Formula  Space group  Case  Functional  Result
In3Se4  R-3m  at 3 GPa  rVV10  density of electronic states g(E) within roughly 0.2 eV on either side of the Fermi level 0.183 states/eV per atom
palladium selenide Pd₃Se₄  C2/m, No. 12  -  hybrid DFT (HSE06)  computed VBM–CBM gap 0.0 eV
SeTe₄Zn₅  Cm, No. 8  uniaxial ε_[001] = +3%, ε⊥ = 0  DFT (r2SCAN)  electron band mass 0.11 m0
lithium ytterbium silver phosphide LiYbAg₂P₂  P3̄m1, No. 164  -  DFT (r2SCAN)  crystallographic density Dx 7.263 g cm⁻³; ⟨dNN⟩ 2.619 Å; lattice parameter a 4.227 Å; c lattice constant 6.763 Å; average nearest-neighbor distance at the 7-coordinate Ag site 2.648 Å